Y2RhNiAl, (100) slab, thickness ≈ 8 Å, indices referred to the ordered cell, Ga substituted for the outermost Al by r2SCAN → calculated band gap 0.0 eV
TaMoWReSe8 (Pmm2) by HSE06+D3(BJ) → calculated band gap 0.0 eV
(010)-oriented ordered K0.5Li0.5Br surface (Cmcm), 14.5 Å slab by r2SCAN → calculated band gap 4.8 eV
(0001)-oriented rhombohedral dysprosium oxyfluoride surface, 6.3 Å slab by r2SCAN → calculated band gap 0.6 eV
CdZn3S3Se (Cm), (010) surface, 9.8 Å film by HSE06 → calculated band gap 3.2 eV
Nb5Mo4 (I4/mmm) by HSEsol → calculated band gap 0.0 eV
cubic dizirconium carbide by LDA → calculated band gap 0.0 eV
(001)-oriented Pt4Cu5Ge surface (P-1), 11.5 Å slab by HSE06 → calculated band gap 0.0 eV
Hf3S2SeTe3 (R3), two-dimensional (2D) nanosheet, thickness of 2 layers by r²SCAN+D3(BJ) → calculated band gap 0.2 eV
(10-10)-oriented ScCuIn surface (P-62m), 6.3 Å slab by HSE06 → calculated band gap 0.0 eV
InGa4Bi, (11-20) slab, around 7 angstroms thick, outermost gallium swapped out for zinc by PBEsol → calculated band gap 0.0 eV
ordered InTe0.5Se0.5 (P-3m1) by LDA (remark: doubtful: the gap is so narrow that the bands may be crossed or inverted) → calculated band gap 0.1 eV
ordered Nb0.75Ta0.25CoSi (Pmm2) by HSE06 → calculated band gap 0.0 eV
Ge2TiSiO8 (Pmmm) by DD-r²SCANH → calculated band gap 3.7 eV
Fe3CoSn4 (Im-3m) by WC (remark: not the ground state) → calculated band gap 0.0 eV
Ni4ZnO5 (Immm), (001) surface, 14.6 Å film by HSEsol (remark: not the ground state) → calculated band gap 1.8 eV
In2PSb (C2) by vdW-DF3-opt2 → calculated band gap 0.0 eV
MgScZr2, (110) slab, around 9 angstroms thick, outermost magnesium swapped out for lithium by HISS+SOC → calculated band gap 0.0 eV
ordered ZrPdSn0.25Ge0.25Si0.5 (Pm) by r²SCAN0 → calculated band gap 1.6 eV
MgZrSn, (001) slab, thickness t ≈ 8 Å (ordered-cell indices) by HSE06 → calculated band gap 0.0 eV
Nb3In (P4/mmm) by PBEsol → calculated band gap 0.0 eV; vs observed: Nb3In (Pm-3n): band gap = 0 eV (a metal, no gap)
(110)-oriented Nb2Rh2InSb surface (I-42d), 8.7 Å slab by rVV10 → calculated band gap 0.0 eV
GaAl5P3Sb3 (Pmm2) by TM → calculated band gap 0.0 eV
Nb6CoRh (Pm-3) by LDA → calculated band gap 0.0 eV
CrIr2Zn (P4/mmm) by PBEsol → calculated band gap 0.0 eV
CdI2-type silicon disulfide, two-dimensional (2D) nanosheet, layer count 1 by HSE06+D3 → calculated band gap 2.3 eV
Hf3Si2 (P4/mbm) by r2SCAN → calculated band gap 0.0 eV
(100)-oriented CaZn2GaAl surface (Imm2), 12.2 Å slab by HSE06 → calculated band gap 0.0 eV
(010)-oriented Ta4TiC5 surface (Immm), 4.4 Å slab by PBEsol → calculated band gap 0.0 eV
zirconium germanate (I41/amd) by HSE06 → calculated band gap 6.4 eV
Mg4Pd5Au (P4/mmm) by HSE03 → calculated band gap 0.0 eV
TaNiAl2 (P4/mmm), (110) surface, 6.0 Å film by HSE03+SOC → calculated band gap 0.0 eV